Computed values

| compound | symmetry | system | theory | remark | CBM effective mass [m₀] |
|---|---|---|---|---|---|
| Ba1 O8 Pb1 Sc4 | Pm, monoclinic | - | DFT (PBEsol) | - | 1.77 |
| Cd1 Mg2 O4 Zn1 | P3m1, trigonal | -1.2% biaxial strain in the (0001) plane | DFT (r2SCAN) | - | 0.31 |
| Ag3 F3 O3 Te1 | R3, rhombohedral | - | DFT (r2SCAN) | - | 0.27 |
| HfSnO4 | Pm | - | TASK | doubtful: the cells may differ in a second way, such as a distortion that only some of them made, so their differences needn't come from the stated change | 0.37 |
| Al1 In1 Se6 Zn3 | R3, rhombohedral | +3% biaxial strain in the (0001) plane, other dimensions held | MVS | - | 0.20 |
| β-Al2TiO5 | Cmcm, orthorhombic | +2.4% biaxial strain in the (001) plane, other dimensions held | DFT (PBEsol) | - | 2.70 |
| C18H14O2Se2 | P-1, triclinic | - | mBEEF | doubtful | 1.35 |
| C14H24Si2 | C2/m, monoclinic | at 0.5 GPa | HSE06+D3 | doubtful | 2.39 |